Computed values

Compound & Symmetry & Theory & Remark & net spin moment [Bohr magnetons per atom] \\
\hline
BaMn2Ge2 & I4/mmm & DFT (r2SCAN) & - & 0.00 \\
monoclinic BiIrO$_4$ & P2$_1$/c, No. 14 & DFT (r2SCAN) & the magnetic order is undecided & 0.00 \\
GeAs4O12 & Pbcn & DFT (r2SCAN) & - & 0.00 \\
rhombohedral SbP & R3m, No. 160 & r²SCAN+D4 & - & 0.00 \\
rhombohedral VW$_7$ & R$\bar{3}$m, No. 166 & DFT (r2SCAN) & - & 0.00 \\
tetragonal Ta$_4$SeS & P4mm, No. 99 & r²SCAN+D4 & - & 0.00 \\
tetragonal ErOI & P4/nmm, No. 129 & HSE06+D3 & 4f moments left out & 0.00 \\
tetragonal BiIn$_4$Se$_3$ & I4/mmm, No. 139 & r²SCAN+rVV10 & - & 0.00 \\